{"compound": "aqueous cleavage of the Si-Sb bond of SiH2(OH)-SbH2 (a cluster model of antimony-doped silicon) by OH⁻", "system": "associative pathway, 3 additional explicit waters, etchant concentration 1 mol/L", "method": "ωB97M-V/SMD//B3LYP-D4", "remark": "this method missed its lab check; the change with temperature is unreliable", "Gibbs free energy barrier at 80 °C (largest rise from the reactants or any preceding minimum) [kJ mol⁻¹]": 53.7, "common logarithm of the transition-state theory (TST) rate per bond per second in 1 molar etchant at 80 °C": 4.9}
{"compound": "H3PO4-assisted aqueous reaction Si(OSiH3)2(NH2)-OSiH3 + H2O (Si–O cleavage, Si oxynitride cluster model)", "system": "associative pathway, 3 additional explicit waters, etchant concentration 1 mol/L", "method": "ωB97M-V/SMD//B3LYP-D4", "remark": "this method missed its lab check; the change with temperature is unreliable", "Gibbs free energy barrier at 80 °C (largest rise from the reactants or any preceding minimum) [kJ mol⁻¹]": 42.5, "common logarithm of the transition-state theory (TST) rate per bond per second in 1 molar etchant at 80 °C": 6.6, "Gibbs free energy barrier at 160 °C (largest rise from the reactants or any preceding minimum) [kJ mol⁻¹]": 59.8, "common logarithm of the transition-state theory (TST) rate per bond per second in 1 molar etchant at 160 °C": 5.7}
{"compound": "Sn–N hydrolysis step in wet etching of surface-oxidized tin nitride by aqueous acid (H3O⁺ on the Sn(OH)3-NHSn(OH)3 cluster)", "system": "3 more waters included explicitly, 1 mol dm⁻³ etchant, proceeds by hydrolysis", "method": "ωB97M-V/SMD//B3LYP-D4", "remark": "this method missed its lab check; the change with temperature is unreliable; rough, as its top isn't a saddle; the metal has fewer neighbors than in many solids, so may react far more easily than its film; the metal may hold too few waters; ωB97M-V's barriers on metals are below measured ones; forms with a further bridge, which can be much lower, were left out", "Gibbs free energy barrier at 80 °C (largest rise from the reactants or any preceding minimum) [kJ mol⁻¹]": 54.4, "common logarithm of the transition-state theory (TST) rate per bond per second in 1 molar etchant at 80 °C": 4.8, "Gibbs free energy barrier at 160 °C (largest rise from the reactants or any preceding minimum) [kJ mol⁻¹]": 54.1, "common logarithm of the transition-state theory (TST) rate per bond per second in 1 molar etchant at 160 °C": 6.4}
{"compound": "acetic acid attack in water that cleaves the Si–O bond of a Si(OH)2F-OSi(OH)3 cluster used to model SiO2", "system": "associative pathway, 3 additional explicit waters, etchant concentration 1 mol/L", "method": "ωB97M-V/SMD//B3LYP-D4", "remark": "this method missed its lab check; the change with temperature is unreliable", "Gibbs free energy barrier at 80 °C (largest rise from the reactants or any preceding minimum) [kJ mol⁻¹]": 83.2, "common logarithm of the transition-state theory (TST) rate per bond per second in 1 molar etchant at 80 °C": 0.6}
{"compound": "aqueous oxidation of the Si-Si bond of Si(OH)3-SiH3 (a cluster model of silicon) by H2O2 with F⁻", "system": "3 extra explicit H2O, preassociated etchant at 1 mol/L, multistep oxidation", "method": "ωB97M-V/SMD//B3LYP-D4", "remark": "this method missed its lab check; the change with temperature is unreliable", "Gibbs free energy barrier at 80 °C (largest rise from the reactants or any preceding minimum) [kJ mol⁻¹]": 88.4, "per-bond log10 TST rate (rate in s⁻¹) for 1 M preassociated etchant at T = 80 °C": -0.2}
{"compound": "the aqueous cleavage of the Si-Si bond of Si(OH)3-SiH3 (a cluster model of silicon) by water (helped by HF)", "system": "3 further explicit waters, etchant at 1 mol/L, associative path", "method": "ωB97M-V/SMD//B3LYP-D4", "remark": "this method missed its lab check; the change with temperature is unreliable", "Gibbs free energy barrier at 80 °C (largest rise from the reactants or any preceding minimum) [kJ mol⁻¹]": 116.6, "common logarithm of the transition-state theory (TST) rate per bond per second in 1 molar etchant at 80 °C": -4.4}
{"compound": "cleavage of the Si–Si bond in the Si cluster model Si(OH)3-SiH3 by aqueous HF2⁻", "system": "associative pathway, 6 additional explicit waters, etchant concentration 1 mol/L", "method": "ωB97M-V/SMD//B3LYP-D4", "remark": "this method missed its lab check; the change with temperature is unreliable", "Gibbs free energy barrier at 80 °C (largest rise from the reactants or any preceding minimum) [kJ mol⁻¹]": 74.0, "common logarithm of the transition-state theory (TST) rate per bond per second in 1 molar etchant at 80 °C": 1.9}
{"compound": "the aqueous cleavage of the Ga-N bond of Ga(OH)2(H2O)-NHGa(OH)2(H2O) (a cluster model of GaN) by HF", "system": "3 further explicit waters, etchant at 1 mol/L, a path on which the metal first binds the new group", "method": "ωB97M-V/SMD//B3LYP-D4", "remark": "this method missed its lab check; the change with temperature is unreliable; the metal has fewer neighbors than in many solids, so may react far more easily than its film; the metal may hold too few waters; ωB97M-V's barriers on metals are below measured ones; forms with a further bridge, which can be much lower, were left out", "Gibbs free energy barrier at 80 °C (largest rise from the reactants or any preceding minimum) [kJ mol⁻¹]": 53.2, "common logarithm of the transition-state theory (TST) rate per bond per second in 1 molar etchant at 80 °C": 5.0}